{"compound": "amorphous InGaZnO4 with 6.9 OH per nm²", "system": "surface O atom (bonded to Ga, and to Si of the adsorbate; 0.3 Å below the adsorbate-free surface's top heavy atom; one of 2 alike) beside the adsorbed product of the step O-H* + O-SiH(NMe2)2* → (O)2SiH(NMe2)* + HNMe2 (earlier: SiH(NMe2)3 binds at O-H and loses NMe2 as HNMe2), coverage 0.86 per nm²", "method": "r²SCAN ΔSCF on r²SCAN+rVV10 geometries", "remark": "its lab check passed, but had no case like this; one small patch, and a learned potential made the glass; the surface is metastable, as it has a lower form; the product may have lower forms", "core-level O 1s binding energy (from the vacuum level of the adsorbate-free surface, calibrated to one measured line) [eV]": 535.57, "core-level O 1s binding-energy shift (relative to the substrate's own line) [eV]": 1.03, "initial-state part of the O 1s shift (relative to the substrate's own line) [eV]": -0.09, "final-state (screening) part of the O 1s shift (relative to the substrate's own line) [eV]": 1.12}
{"compound": "GaN", "space_group": "P63mc", "system": "Zn on Ga's site at the perfect basal screw dislocation, Burgers vector 1/3⟨11-20⟩, line along ⟨11-20⟩, core structure: shuffle set, in the middle of a six-membered ring, one defect per 12.7 Å of line", "method": "HSE06 on r²SCAN geometries", "remark": "the same calculation in r2SCAN missed its lab check in Si", "binding energy to the dislocation (positive if they attract, Fermi level 0.16 eV above the valence band) [eV]": 1.01, "binding energy to the dislocation (positive if they attract, Fermi level 2.98 eV above the valence band) [eV]": 0.52}
{"compound": "wurtzite AlN with Sr on 4.17% of the cation sites and Hf on 4.17% of the cation sites", "system": "stress-free, one quasi-random Al44Sr2Hf2N48 cell, uniform polarization reversal through the layered hexagonal structure", "method": "DFT (r2SCAN)", "remark": "the same calculation in r2SCAN+rVV10 missed its lab check; real films switch at far lower fields", "intrinsic coercive field from the path's steepest slope (forward) [MV/cm]": 29.9, "intrinsic coercive field from the path's steepest slope (backward) [MV/cm]": 29.7}
{"compound": "arsenic on Si sites in the B20 CoSi(001) / N-terminated TiN(111) coincidence interface", "system": "1 solute per 1.15 nm², 6:15 surface unit cell match, twist angle 0°, TiN strain 1.5% and -2.4%", "method": "RPBE", "remark": "not checked against measurements; an idealized interface, with no sites tried inside the TiN; the host has moments that may be an artifact; the interface was relaxed in a higher electronic state", "segregation energy from a substitutional site in bulk CoSi (negative if bound) (most stable site) [eV]": -0.61}
{"compound": "monoclinic ZrO2", "space_group": "P2_1/c", "system": "Co atom occupying a Zr lattice site, charge -2, spin 3/2, about C1 symmetry, nucleus: Zr with 7 O at 1.97 to 2.34 Å, 3.85 Å from the atom with the most spin", "method": "PBEsol on HSE06 geometries", "remark": "hardly checked against measurements for such a metal; the isotropic part lacks core polarization", "axial ⁹¹Zr hyperfine coupling b (A∥ = a + 2b) [MHz]": -0.39}
{"compound": "Si vacancy with added 2 H near the interface of HfSiO4 on Si(001)", "system": "3.1 Å deep in Si, interface 1, top HfSiO4/Si(001) interface", "method": "hybrid DFT (HSE06)", "remark": "one site in one model; shallow levels aren't counted; includes a wider rearrangement of the stack", "stable charge across the gap of Si [e]": 0.00}
{"compound": "ZrHfO4", "space_group": "Pc", "system": "Ta atom occupying a Hf lattice site neighboring the H interstitial, alloy with ordered site occupancies, energetically preferred defect structure taken separately for each charge", "method": "hybrid DFT (HSE06)", "remark": "not checked against measurements", "relaxation volume (charge 0) [Å³]": -1.4, "slope of the formation energy with tensile biaxial strain in the (001) plane (charge 0) [meV/%]": 25, "slope of the formation energy with tensile strain under uniaxial stress along [100] (charge 0) [meV/%]": 26}
{"compound": "dissociation CH3OH* → CH2OH* + H* on the Mo(110) surface precovered with 1.1 toluene molecules per nm²", "system": "supercell area of 1.75 nm²", "method": "harmonic transition-state theory on RPBE//rev-vdW-DF2", "log10 of the forward rate constant in s⁻¹ (200 °C)": 3.4, "log10 of the forward rate constant in s⁻¹ (300 °C)": 4.8, "log10 of the forward rate constant in s⁻¹ (400 °C)": 5.9, "log10 of the backward rate constant in s⁻¹ (300 °C, per site at unit coverages)": 3.9}
{"compound": "theta-Al2O3", "system": "diffusion of interstitial Cr, path: the lowest for long-range travel along one line, charge 0", "method": "DFT (r2SCAN)", "remark": "a rival form or path lies close; the supercell may bias an open shell's anisotropy; not checked against measurements", "migration barrier at a hydrostatic volume change of -1.5% [eV]": 0.084, "migration barrier at a hydrostatic volume change of +1.5% [eV]": 0.091, "migration barrier at -2% biaxial strain in the (001) plane [eV]": 0.052, "migration barrier at +2% biaxial strain in the (001) plane [eV]": 0.135, "migration barrier at -1% strain under uniaxial stress along [100] [eV]": 0.087, "migration barrier at +1% strain under uniaxial stress along [100] [eV]": 0.086}
{"compound": "a-In–Ga–Zn–O with cation ratio In:Ga:Zn = 5:1:3", "system": "O atom (neighbours In at 2.08 Å (which has 5 O), In at 2.09 Å (5 O), Zn at 2.13 Å (3 O), In at 2.45 Å (6 O); 3.12 Å from the defect) at an O vacancy holding two H (charge 0; as two H on metals; the missing O was bonded to 2 In and 2 Zn; nearest metals In at 2.1 Å, Zn at 2.3 Å, In at 2.4 Å, Zn at 2.6 Å and Zn at 3.7 Å)", "method": "HSE06 on r²SCAN geometries", "remark": "such values missed their lab check; a learned potential made the glass", "quadrupole coupling C_Q of ¹⁷O [MHz]": 3.57, "field-gradient asymmetry η": 0.23}
{"compound": "SiH3SiHSiH3 adsorbed on Ni/Si-terminated NiSi(111) precovered with 2.6 PF3 per nm²", "system": "1.16 nm² cell", "method": "rev-vdW-DF2", "remark": "this method missed its lab check on clean surfaces", "formation energy (against SiH4(g) and H2(g)) [eV]": -0.87, "change in adsorption energy from the clean surface (positive if weaker) [eV]": 0.29}
{"compound": "surface reaction IrO(acac)(ads) → Ir(acac)(ads) + O(ads) on Ir(100)", "system": "acac: acetylacetonate", "method": "r²SCAN+rVV10//rev-vdW-DF2", "remark": "the same calculation in rev-vdW-DF2 missed its lab check", "activation barrier from the adsorbed reactant [eV]": 0.76}
{"compound": "AlN", "system": "Ti atom occupying an Al lattice site neighboring a Zr atom occupying an Al lattice site, charge q = 0, electron spin 1, symmetry ≈ Cs", "method": "hybrid DFT (HSE06)", "remark": "the ground state is unsure", "net spin on all the Al atoms [electrons]": 0.19, "net spin on all the N atoms [electrons]": 0.32, "net spin on all the Ti atoms [electrons]": 1.10, "net spin on all the Zr atoms [electrons]": 0.40}
{"compound": "a-In–Ga–Zn–O with cation ratio In:Ga:Zn = 1:3:2", "system": "O atom (of a hydroxyl; neighbours Ga at 1.95 Å (which has 4 O), Zn at 2.00 Å (5 O), Zn at 2.22 Å (4 O); H at 1.003 Å; 1.0 Å from the defect) at interstitial H (charge +1; as a hydroxyl; nearest metals Ga at 2.3 Å, Zn at 2.4 Å, Zn at 2.5 Å, Zn at 2.7 Å and Ga at 2.9 Å), 1 eV broadening applied, energy calibrant: measured ZnO peak", "method": "r²SCAN with a full core hole", "remark": "not checked against measurements; a learned potential made the glass; includes a lasting rearrangement of the glass", "peak cross-section of the O K-edge absorption (1st of 3 peaks) [Mb]": 1.37, "peak cross-section of the O K-edge absorption (2nd of 3 peaks) [Mb]": 1.11, "peak cross-section of the O K-edge absorption (3rd of 3 peaks) [Mb]": 0.55}
{"compound": "BN", "space_group": "F-43m", "system": "Mn on B's site, net spin 3 μB at charge +1 and 4 μB at charge 0, in a metastable form at charge +1", "method": "hybrid DFT (HSE06)", "remark": "from an extrapolated curve; such barriers missed their lab check, and real ones can be far lower", "classical capture barrier from the configuration-coordinate curves (hole capture at charge 0) [eV]": 0.51}
{"compound": "amorphous SiO2 with 4.1 F per nm²", "system": "etch step (*O)SiF3 + ClF3(g) → *OClF2 + SiF4(g) (ClF3 breaking the last Si-O back bond; once the site has reacted with 2 HF), at the Si that starts bonded to F at 1.56, F at 1.57, F at 1.57 and O at 1.60 Å, whose 1.60 Å bond breaks, 1.45 nm² cell", "method": "HSE06-D3(BJ)//r²SCAN+rVV10", "remark": "one edge is a state of the slab's back; one patch of a glass that a learned potential made; one site of one small amorphous model; the surface is metastable, as it has a lower form", "theoretical gap of the thin slab with its surface states (before the step) [eV]": 7.71, "highest occupied level of the slab (before the step, relative to vacuum) [eV]": -9.67, "lowest unoccupied level of the slab (before the step, relative to vacuum) [eV]": -1.96, "theoretical gap of the thin slab with its surface states (at the transition state) [eV]": 4.68, "theoretical gap of the thin slab with its surface states (after the step, with any gaseous product gone) [eV]": 4.61, "highest occupied level of the slab (after the step, with any gaseous product gone, relative to vacuum) [eV]": -8.91}
{"compound": "AlCl3 adsorbed on Al-terminated RuAl(100) carrying 2.5 preadsorbed C2H5C5H4 per nm²", "system": "supercell area of 1.61 nm²", "method": "RPBE//rev-vdW-DF2", "remark": "the same calculation in rev-vdW-DF2 missed its lab check on clean surfaces; the search may have missed a lower arrangement of the layer; the clean surface's cell may differ in width", "change in adsorption energy from the clean surface (positive if weaker) [eV]": 1.82}
{"compound": "unmodified aluminum (111)", "system": "ordered monolayer of the alcohol C18H38O (R-OH → RO* + ½ H2, R = octadecyl), grafting density 3.63 molecules/nm², 1 per simulation cell", "method": "BEEF-vdW on rev-vdW-DF2 geometries", "remark": "not checked against measurements; a thicker slab binds a little more weakly", "reaction energy per molecule (from the uncoated surface and the gas, negative if favourable) [eV]": -2.28}
{"compound": "Ga vacancy near the SiO2 interface on both polar faces of GaN", "system": "interface 1: Ga-polar GaN(0001) against SiO2, site 6.0 Å into GaN with 4 N neighbours", "method": "hybrid DFT (HSE06)", "remark": "one site in one model; the defect moves or rebonds away from this site", "net spin moment (charge state +1) [μB]": 0.00, "shortest distance across the vacancy, N-N (charge state +1) [Å]": 1.51}
{"compound": "oxidation of the Si–Ge bond in Si(OH)3-GeH3 (a cluster model of SiGe) by aqueous H2O2 in the presence of F⁻", "system": "+3 explicit H2O, [etchant] = 1 mol/L, preassociated, alternative to the lowest path, stepwise oxidation", "method": "r²SCAN-D4/SMD//B3LYP-D4", "remark": "this method missed its lab check; ωB97M-V's barriers for Ge and SiGe are far above those from measured etch rates", "Gibbs energy barrier at 25 °C (largest rise from the reactants or any minimum reached first) [kJ/mol]": 52.3}
{"compound": "amorphous HfO2 after 7.5 per nm² O-to-2 F replacements on the bare surface", "system": "recoil ejection of HfF from the surface, HfF launched outward along the surface normal with 8.571 eV, all its atoms at one velocity, 6 Hf-F surface bonds, Hf 1.82 Å below the highest atom, 1.19 nm² cell at 0 K, single run, the outgoing fragment being the kicked atoms with any ligands still hanging on, minus any that broke away", "method": "r²SCAN molecular dynamics", "remark": "may be off, as the trajectory didn't conserve energy well; a learned potential made the glass", "rise of the departing fragment (at 20.04 fs) [Å]": 0.56, "rise of the departing fragment (at 41.04 fs) [Å]": 1.05, "rise of the departing fragment (at 69.59 fs) [Å]": 1.51, "rise of the departing fragment (at 119.34 fs) [Å]": 2.02, "rise of the departing fragment (at 179.34 fs) [Å]": 2.52, "rise of the departing fragment (at 248.34 fs) [Å]": 3.01}
{"compound": "Si0.5Ge0.5(100)-(2×1), with one H on each dimer atom", "system": "etch step (*Ge)(*Si)GeF2 + HF(g) + H2O(g) → (*Ge)GeF3 + *SiH + H2O(g) (HF breaking the Ge-Si back bond, with H2O as the proton's relay; once the site has reacted with 1 HF), at the Ge that starts bonded to F at 1.75, F at 1.77, Si at 2.39 and Ge at 2.43 Å, whose 2.39 Å bond breaks, 1.22 nm² cell", "method": "transition-state theory on HSE06-D3(BJ)//r²SCAN+rVV10", "remark": "r2SCAN+rVV10 missed its lab check on barriers; a lower path may exist; one random arrangement of the alloy", "log10 of the rate constant of crossing the barrier in s⁻¹ (from the adsorbed state, 25 °C)": -22.0, "log10 of the rate constant of crossing the barrier in s⁻¹ (from the adsorbed state, 250 °C)": -7.7, "log10 of the rate constant of crossing the barrier in s⁻¹ (from the adsorbed state, 600 °C)": -0.2}
{"compound": "beta-Si3N4", "system": "B atom occupying a Si lattice site neighboring antisite Si on the N sublattice, N site in a shell of 3 Si, mean radius 1.73 Å, charge states 0 and -1 with net moments of 0 μB and 1 μB respectively", "method": "HISS", "remark": "the same atoms are lower as another defect; one charge is never the lowest (negative U); such values missed their lab check", "emission width at 0 K (hole capture at charge -1) [eV]": 0.46}
{"compound": "AlAs", "system": "C atom occupying an As lattice site neighboring the H interstitial, charge -2, atom: Al with 1 H at 1.79 Å, 1 C at 2.02 Å, 3 As at 2.53 to 2.74 Å and 1 Al at 2.79 Å, 1.8 Å from the defect", "method": "PBEsol ΔSCF on r²SCAN geometries", "remark": "such values missed their lab check, which had only other elements; one k-point can split like atoms by about 0.3 eV", "core-level Al 2p binding-energy shift (relative to the perfect crystal) [eV]": -0.79}